Simulation summary

Compound & Space group & Case & Theory & c-axis lattice thermal conductivity at 300 K from the Boltzmann transport equation with r2SCAN [W/m-K] & experimental value \\
\hline
ZnSi2Te & #160 & temperature: 300 & r2SCAN+rVV10 & 15.24 & - \\
BeSiO3 & #72 & temperature: 300 & r2SCAN meta-GGA & 30.15 & - \\
GeTe2 & #122 & temperature: 300 & r2SCAN meta-GGA & 1.90 & - \\
2H-SiC & P63mc & temperature: 300, grain: 20 & r2SCAN+rVV10 & 439.67 & SiC (4H, P63mc): thermal conductivity = 345 W/(m K) (single crystal, along c, 300 K, semi-insulating) \\